Simulation summary

Crystal & Space group & Theory & Result \\
\hline
Ir3 Rh1 Sb4 Se4 & R3 & DFT-r2SCAN & ρ 10.19 g/cm^3; energy relative to the most stable decomposition products 1 meV per atom; E$_{coh}$ per atom 4.49 eV per atom \\
TlCuO & Cmcm & r2SCAN+U & ρ 6.66 g/cm^3; energy relative to the most stable decomposition products 61 meV per atom \\